At the ωB97X-D3(BJ) level, the product complex of the gas-phase abstraction MoH2Cp2 + F → MoHCp2 + HF (doublet) shows a distance between the Mo and H atoms whose bond is broken in the reaction of 2.52 angstrom, a Mo–H Mayer BO (bond cleaved in the reaction) of 0.07, a F–H distance (bond formed in the reaction) of 0.96 angstrom and a MBO(F–H) for the bond formed during the reaction of 0.89.

At the ωB97X-D3(BJ) level, the transition state of the gas-phase ligand exchange MoHCp(CO)3 + Zn(C2H5)2 → Mo(C2H5)Cp(CO)3 + ZnH(C2H5) (on the singlet potential energy surface) shows a distance between the Mo and H atoms of the bond being broken of 2.43 angstrom, a MBO(Mo–H) for the breaking bond of 0.19, a distance between the Zn and C atoms of the bond being broken of 2.21 angstrom, a MBO(Zn–C) for the breaking bond of 0.41, a length of the forming Mo–C bond of 3.04 angstrom and a Mayer bond order (MBO) of the Mo–C bond being formed of 0.34.

According to ωB97X-D3(BJ), the reactant complex of the gas-phase insertion MoH2(EtCp)2 + SiF2 → MoH(SiHF2)(EtCp)2 (spin multiplicity 1) has a distance between the Mo and H atoms whose bond is broken in the reaction of 1.70 angstrom, a Mo–H Mayer BO (bond cleaved in the reaction) of 0.67, a Mo–Si distance (bond formed in the reaction) of 3.11 angstrom, a MBO(Mo–Si) for the bond formed during the reaction of 0.44, a Si–H distance (bond formed in the reaction) of 1.94 angstrom and a MBO(Si–H) for the bond formed during the reaction of 0.21.